First-principles data

one Li atom on free-standing monolayer 1H-MoS2 with one S vacancy in the upper face by RPBE on r²SCAN+rVV10 geometries (remark: not checked against measurements; assumes that the spin changes freely) → energy barrier for penetration through the sheet from above, measured from the landing site 5.06 eV, through-layer migration barrier for an atom landing on the lower face, relative to its landing site 4.93 eV
one W atom on free-standing monolayer h-BN with a 21.8° tilt boundary of pentagons and heptagons, with B-B bonds by r²SCAN+rVV10 (remark: not checked against measurements; assumes that the spin changes freely) → energy barrier for penetration through the sheet from above, measured from the landing site 1.65 eV, through-layer migration barrier for an atom landing on the lower face, relative to its landing site 1.46 eV
one Rh atom on free-standing pristine monolayer 1H-MoSe2 by HSE06+rVV10 on r²SCAN+rVV10 geometries (remark: not checked against measurements) → penetration barrier through the sheet from the landing site 1.80 eV
Pt/h-BN free-standing monolayer with a pentagon-heptagon grain boundary, tilt angle 21.8°, homoelemental N-N bonds (one Pt atom) by rev-vdW-DF2 on r²SCAN+rVV10 geometries (remark: not checked against measurements) → energy barrier for penetration through the sheet from above, measured from the landing site 2.18 eV, through-layer migration barrier for an atom landing on the lower face, relative to its landing site 2.18 eV
lone ruthenium atom on a free-standing one-layer 1H-WSe₂ membrane with one missing Se atom in the top face by RPBE on r²SCAN+rVV10 geometries (remark: not checked against measurements; from below, a trap on the path costs more to leave; assumes that the spin changes freely) → energy barrier for penetration through the sheet from above, measured from the landing site 3.40 eV, through-layer migration barrier for an atom landing on the lower face, relative to its landing site 1.00 eV
isolated Al atom on substrate-free 1H-MoS₂ single layer with a same-side S vacancy pair on nearest-neighbour sites of the upper face by rev-vdW-DF2 on r²SCAN+rVV10 geometries (remark: not checked against measurements) → energy barrier for penetration through the sheet from above, measured from the landing site 2.88 eV, through-layer migration barrier for an atom landing on the lower face, relative to its landing site 2.61 eV
one Na atom on free-standing monolayer h-BN with a single B vacancy, at 2% biaxial tension by HSE06+rVV10 on r²SCAN+rVV10 geometries (remark: not checked against measurements; leaving the opening costs more) → penetration barrier through the sheet from the landing site 2.97 eV
one lithium atom on a suspended hexagonal BN single layer containing a double vacancy by r²SCAN+rVV10 (remark: not checked against measurements; leaving the opening costs more) → penetration barrier through the sheet from the landing site 0.49 eV
one V atom on free-standing pristine monolayer 1T-PtSe2 by r²SCAN+rVV10 (remark: not checked against measurements; a trap on the path costs more to leave) → penetration barrier through the sheet from the landing site 0.27 eV
one Fe atom on free-standing monolayer 1T-ZrS2 with two S vacancies, one in each face and as close as they can be by r²SCAN+rVV10 (remark: not checked against measurements; the empty opening is metastable; assumes that the spin changes freely) → penetration barrier through the sheet from the landing site 1.54 eV
Ru single atom on defective free-standing 1H-WS₂ monolayer with a seven-atom vacancy (1 W + its 6 S neighbours) by r²SCAN+rVV10 (remark: not checked against measurements; the empty opening is metastable; the atom falls into the opening, which then holds it; leaving the opening costs more) → penetration barrier through the sheet from the landing site 0.00 eV
lone iron atom on a free-standing one-layer 1H-MoTe₂ membrane with one missing Te atom in the top face by r²SCAN+rVV10 (remark: not checked against measurements; assumes that the spin changes freely) → energy barrier for penetration through the sheet from above, measured from the landing site 2.89 eV, through-layer migration barrier for an atom landing on the lower face, relative to its landing site 0.13 eV
one Nb atom on free-standing pristine monolayer GaSe by HSE06+rVV10 on r²SCAN+rVV10 geometries (remark: not checked against measurements; the top is a crossing of two electronic states; a trap on the path costs more to leave; the highest hop lies on one face, not in the crossing) → penetration barrier through the sheet from the landing site 0.00 eV
Zr (single atom) / free-standing pristine 1L 1H-WS₂ by HSE06+rVV10 on r²SCAN+rVV10 geometries (remark: not checked against measurements; assumes that the spin changes freely) → penetration barrier through the sheet from the landing site 3.14 eV
single Fe atom on freestanding graphene with a divacancy whose 4 edge carbons each bind a single H by RPBE on r²SCAN+rVV10 geometries (remark: not checked against measurements) → penetration barrier through the sheet from the landing site 0.48 eV, activation energy for penetration of the sheet from its lowest-energy site 0.62 eV
single Zr atom on freestanding pristine graphene by rev-vdW-DF2 on r²SCAN+rVV10 geometries (remark: not checked against measurements; assumes that the spin changes freely) → penetration barrier through the sheet from the landing site 6.77 eV
Au (single atom) / free-standing pristine 1L 1H-MoSe₂ by RPBE on r²SCAN+rVV10 geometries (remark: not checked against measurements) → penetration barrier through the sheet from the landing site 4.54 eV
Pd single atom + 2 V_Se2 (adjacent columns) in free-standing 1H-WSe₂ monolayer by rev-vdW-DF2 on r²SCAN+rVV10 geometries (remark: not checked against measurements; leaving the opening costs more) → penetration barrier through the sheet from the landing site 1.54 eV
one K atom on defect-free freestanding single-layer InSe by rev-vdW-DF2 on r²SCAN+rVV10 geometries (remark: not checked against measurements) → penetration barrier through the sheet from the landing site 2.73 eV
lone copper atom on a free-standing one-layer 1H-WS₂ membrane with one missing S atom in the top face by HSE06+rVV10 on r²SCAN+rVV10 geometries (remark: not checked against measurements) → energy barrier for penetration through the sheet from above, measured from the landing site 5.76 eV, through-layer migration barrier for an atom landing on the lower face, relative to its landing site 4.49 eV
isolated iridium atom on a free-standing hexagonal BN monolayer with a single boron vacancy by r²SCAN+rVV10 (remark: not checked against measurements; leaving the opening costs more) → penetration barrier through the sheet from the landing site 2.18 eV
lone vanadium atom on a free-standing one-layer 1H-TaS₂ membrane with one vacant S column (two S atoms missing) by r²SCAN+rVV10 on rev-vdW-DF2 geometries (remark: not checked against measurements; assumes that the spin changes freely; noisy, as this method makes the sheet falsely magnetic) → penetration barrier through the sheet from the landing site 2.48 eV
W (single atom) / free-standing pristine 1L 1H-MoSe₂ by rev-vdW-DF2 on r²SCAN+rVV10 geometries (remark: not checked against measurements; the top is a crossing of two electronic states; a trap on the path costs more to leave; assumes that the spin changes freely) → penetration barrier through the sheet from the landing site 0.06 eV
one Pb atom on defect-free freestanding single-layer GaS by RPBE on r²SCAN+rVV10 geometries (remark: not checked against measurements; assumes that the spin changes freely) → penetration barrier through the sheet from the landing site 3.14 eV